Computed values

r2SCAN meta-GGA predicts that Cu3Te2 (P21/m) has a G of 15 GPa and a Young modulus of 41 GPa.
r2SCAN+rVV10 gives Ac4O5S (#164) a G of 45 GPa and a Young modulus of 117 GPa.
r2SCAN meta-GGA predicts that SrBi2B4O10 (P-1) has a G of 34 GPa and a Young modulus of 86 GPa.
r2SCAN meta-GGA gives CaLaYHfCON2 (#129) a G of 91 GPa and a Young modulus of 225 GPa.
r2SCAN+rVV10 gives Sr3(BO3)2 (#167) a G of 32 GPa and a Young modulus of 86 GPa.
r2SCAN meta-GGA gives ThTaN3 (#63) a G of 138 GPa and a Young modulus of 349 GPa.
r2SCAN meta-GGA predicts that PbCdTeO6 (P321) has a G of 53 GPa and a Young modulus of 140 GPa.
GGA-PBEsol predicts that TiTaC (P-1) has a G of 109 GPa and a Young modulus of 277 GPa.
r2SCAN meta-GGA gives LaMn2Ni3 (#65) a G of 49 GPa and a Young modulus of 128 GPa.
r2SCAN meta-GGA gives Zn20W6ON24Te (#143) a G of 63 GPa and a Young modulus of 166 GPa.
r2SCAN meta-GGA gives Na4IrO5 (#79) a G of 34 GPa and a Young modulus of 83 GPa.
r2SCAN meta-GGA predicts that Cu3VTe3Se (#160) has a G of 22 GPa and a Young modulus of 54 GPa.